{"compound": "α-cristobalite SiO2(101) with 4.9 single silanols per nm²", "system": "band of the bend of OH bonded to Si (mixed with the Si-O stretch of OH bonded to Si; motion of the slab's own bonds; the higher in wavenumber of 2 such; 2 modes per cell) at the reacting site before the step O-SiMe3* + ZrCl4 → O-ZrCl3* + SiMe3Cl (earlier: SiMe3(NMe2) binds at O-H and loses NMe2 as HNMe2), 1.6 nm² cell", "method": "rev-vdW-DF2", "remark": "not checked against measurements", "infrared intensity (per cell, field normal to the surface) [km/mol]": 14}